First-principles data

Within rSCAN, Pd7PbP2 (I4/mmm) (-2.4% biaxial strain in the (001) plane) is found to have a calculated electronic band gap of 0.00 eV.

Within PBE0, Ga3Al3P4N2 (P3m1) is found to have a calculated electronic band gap of 1.39 eV.

Cs2CuAuCl2Br4 (I4/mmm) was studied in PBE0, where its calculated electronic band gap equals 1.92 eV.

Within HSE06+D3, C4H8N2O4 (C2/m) (+1.2% shear strain between [100] and [010]) is found to have a calculated electronic band gap of 4.43 eV.

KGaSe2 (I-42d) was studied in HSE, where its calculated electronic band gap equals 2.78 eV.

NbAlCo (P6_3/mmc) (on the lattice of NbRuCo) was studied in HSE12, where its calculated electronic band gap equals 0.00 eV.

Within PBEsol+SOC, MnCo5Sb (P4/mmm) is found to have a calculated electronic band gap of 0.00 eV.

Y2BiSbO6 (R3) was studied in HSE (remark: doubtful), where its calculated electronic band gap equals 4.56 eV.